Computed values

Compound, Symmetry, Case, Method, Remark, Computed Eg(surface) [eV]
In2BP3O12 (10-12), "P63/m, no. 176", "O (out of InO) termination above half a layer of O, half a layer of O, half a layer of O, half a layer of O, P, P, In (out of InO) and 2 O", r2SCAN, -, 2.56
Ba2LaAlSe5, Cmc21, "(100) surface, ending in Ba2LaAlSe5 over Ba2LaAlSe5", r2SCAN+rVV10, -, 1.74
Ge3As2Se6 (0001), "R-3m, no. 166", Se termination above As, r2SCAN+rVV10, -, 0.39
lithium orthogermanate (110), "Cmcm, no. 63", Li termination above 2 Li, r2SCAN, -, 4.52
C-type iron(III) metaphosphate (010), -, FeO termination above O, r2SCAN+U, -, 0.95
MgNb2O6, Pbcn, "(100) surface, ending in half a plane of Mg over O", r2SCAN, -, 4.11
Cu4HfTe4, I-42m, "(001) surface, ending in Cu over 2 Te", r2SCAN+rVV10, -, 1.37
cesium nonachlorodithallate(III), "R-3c, no. 167", "(11-20) face, 2 Cl termination above 2 Cs", r2SCAN+rVV10, -, 2.57
CsCl-type barium sulphide (110), -, BaS termination above BaS, r2SCAN+rVV10, -, 1.36
yttrium copper sulfide YCuS2, "Pnma, no. 62", "(001) face, Cu termination above half a layer of S and 2 Y", r2SCAN, -, 1.90
Pb2As3O6Br (102), "P21/m, no. 11", Pb termination above O, r2SCAN, -, 2.22
gadolinium hafnium oxide Gd4Hf3O12, "P-1, no. 2", "(1-20) face, O termination above O, O and O", r2SCAN, -, 4.01
SrSnGeO5 (130), "C2/c, no. 15", 2 O termination above O, r2SCAN, -, 1.45
La3AsO3, C2/m, "(10-2) surface, ending in LaO3 over La", r2SCAN, -, 0.00
bismuth sulphate (01-12), "R-3, no. 148", "O termination above O, O, O and 2 S", r2SCAN, -, 4.37
lead difluoride (111), "Fm-3m, no. 225", F termination above Pb, r2SCAN, -, 4.61
holmium copper sulfide HoCuS2, "Pnma, no. 62", "(100) face, CuS termination above Ho", r2SCAN, 4f levels left out, 1.88
bismuth triselenide (101), "P21/m, no. 11", Bi2Se3 termination above Bi2Se3, r2SCAN+rVV10, -, 0.94
calcium molybdate (110), "I41/amd, no. 141", 2 O termination above CaMo, r2SCAN, -, 3.94
LiWSbO6 (130), "Pbcn, no. 60", half a layer of O termination above half a layer of O and O, r2SCAN, -, 2.88
barium silicofluoride (11-20), "R-3m, no. 166", 2 F termination above BaSiF2, r2SCAN, -, 8.25
NaAu(CN3S2)2·3H2O (010), "P-1, no. 2", H termination above H and O, r2SCAN+rVV10, -, 1.91
scandium tungsten oxide Sc6WO12, "R-3, no. 148", "(11-20) face, Sc termination above O, O, Sc and O", r2SCAN, -, 3.63
ordered Hf0.75Ti0.25O2 (-112), "P-1, no. 2", 2 O termination above 3 O, r2SCAN, -, 3.32